Simulation summary

An O atom (bonded to 3 In at 2.07 to 2.16 Å) in amorphous oxide of In and Ga in the atomic ratio 1:1 (defect-free quenched configuration #8) was studied in HSE06 on r2SCAN geometries (remark: such values missed their lab check; a learned potential made the glass; the sign means little, as η is near 1), where its quadrupole coupling C_Q of ¹⁷O equals 3.15 MHz.
Within harmonic transition-state theory on RPBE//rev-vdW-DF2, the reaction Ni(CH3C(CH2)CH3)(tmeda)Cl* → Ni(tmeda)Cl* + CH3C(CH2)CH3* on Al-terminated NiAl(100) (tmeda: tetramethylethylenediamine) (remark: no saddle, as the path falls straight to the products; a reactant or product has no intact minimum) is found to have a log10 of the backward rate constant in s⁻¹ (300 °C, per site at unit coverages) of -2.8.
Within HSE06 on r2SCAN geometries, manganese interstitial in amorphous HfSiO4 (q = +2, mean over supercells) (remark: not checked against measurements; a learned potential made the glass) is found to have a barrier to migrate 10 Å from its lowest site of 1.70 eV.
Within PBE0-D3(BJ) on r2SCAN+rVV10 geometries, one N2 molecule in GeSe2 in the amorphous state (closest guest–host pair N···Se at 2.97 Å, in one cell's bottleneck centred 2.51 Å from the nearest atom of the glass without the guest) (remark: not checked against measurements; a learned potential made the glass) is found to have a barrier to permeation (highest point of the easiest path through the glass, relative to the free gas) of 0.56 eV and a barrier to diffusion (highest point of the easiest path through the glass, relative to the lowest site) of 0.83 eV.
Within PBE0-D3(BJ)/SMD//B3LYP-D4, the wet-etch step in which aqueous H2O2 breaks the Sn-O bond of the SnO2 cluster model Sn(OH)3-OSn(OH)3 while keeping its own O-O bond (3 added explicit waters, c(etchant) = 1 mol/L, via initial addition of the new group to the metal) (remark: this method missed its lab check; no saddle was found, so a constrained structure stands in for it; includes the metal's uptake of water; the metal may hold too few waters; forms with a further bridge, which can be much lower, were left out) is found to have a Gibbs energy of the first transition state relative to the separated reactants (Sn-O forms, 25 °C) of -43.0 kJ/mol.
Within r2SCAN-D4//ωB97X-D3(BJ), the vapor-phase reaction of the acetylacetonate complex Cu(acac) with CH3OH yielding CuH(CH3O)(acac) (acac: acetylacetonate) (remark: the same calculation in ωB97M-V missed its lab check on transition metals' reaction enthalpies; a species has a lower, rearranged form) is found to have a reaction enthalpy at 298 K of 19.6 kJ/mol.
Within transition-state theory on r2SCAN+rVV10, Ga on 1L 1T-PtS2 (one adsorbed atom) (remark: this method missed its lab check on barriers; may depend on the cell and k-mesh) is found to have a rate per path of hopping in the easiest direction (25 °C) of 1.5e+10 s⁻¹ and a rate per path of hopping in the easiest direction (100 °C) of 3.9e+10 s⁻¹.
Within PBEsol ΔSCF on r2SCAN+rVV10 geometries, a Si atom (bonded to 2 H and 2 Cl, and to 2 N of the surface) of intact adsorbed SiH2Cl2 on AlN(10-10) slab with each top Al terminated by a single NH2 and each top N by a single H (adsorption density 1.08 nm⁻²) (remark: not checked against measurements; partly dissociated, with a bond stretched by over 18%) is found to have a core-level Si 2p3/2 binding-energy shift (relative to Si bonded to 2 H and 2 Cl in gaseous SiH2Cl2) of -3.72 eV.